HSE06 run on SrMg5In6 (space group Cmmm), (010) surface, 21.2 Å film finished: work function φ = 3.77 eV
r²SCAN+SOC run on KRh₂P₂ (space group I4/mmm), (101) slab, slab thickness = 11.1 Å finished: work function φ = 4.41 eV
MS0 run on TiNbCAs (space group P-3m1), (11-20) slab, slab thickness = 8.1 Å finished: work function φ = 4.13 eV
LDA run on BaNiSnGe₂ (space group I4mm), (100) slab, slab thickness = 9.1 Å finished: work function φ = 3.69 eV